zinc-blende ZnS (F-43m), Al on Zn's site next to interstitial H, charge 0, C3v symmetry, local vibrational mode: the highest of 5, mainly a stretch of Al-H
functional: PBEsol at r²SCAN's lattice
harmonic wavenumber for a supercell of 64 lattice sites with single-k-point sampling: 1580 cm-1